Q: What does r²SCAN+rVV10 give for tungsten cluster (n = 5) on a bare TiN(100) substrate (lowest heaped or upright form) (remark: the program warned about an electronic state)?
A: The minimum W-W interatomic distance in the cluster is 2.53 Å, the nearest-neighbor distance to a surface N atom is 2.00 Å, the cluster net charge from Bader analysis is 0.36 e, the sum of the Hirshfeld spin moments of the cluster atoms is 0.0 Bohr magnetons and the metal–support adhesion energy of the whole cluster, with the free cluster held in its adsorbed shape (positive if bound) is 11.66 eV.